When CaO5Ti2 (C2) is calculated with HSE, the average first-shell bond length around the Ca site is 2.575 Å. We ran r²SCAN on Cl2INa (C2/c) (+2% biaxial strain in the (001) plane) and found that its calculated minimum direct energy gap is 1.873 eV. When Mo2CGe (R3m) (on the lattice of V2CGe) is calculated with MS-B86bl, the calculated energy band gap is 0.0 eV. When CdAg (P4/nmm) is calculated with WC, the calculated energy band gap is 0.0 eV. In experiments on CdAg (Pm-3m), the band gap is 0 eV (metallic, no gap). We ran r²SCAN on Hf3O8Zr (P-4m2) (-0.75% biaxial strain in the (100) plane) and found that its atomic volume is 11 Å^3/atom. We ran HSE12+SOC on Ca5SrTe6 (C2/m) and found that its calculated energy band gap is 2.3 eV. When HfInZr (P4/nmm) (-1.2% biaxial strain in the (110) plane) is calculated with r²SCAN, the perpendicular strain ε_⊥ along the (110) normal is 0.768 %. We ran r²SCAN on AuHfPtZn (F-43m) and found that its calculated energy band gap is 0.0 eV.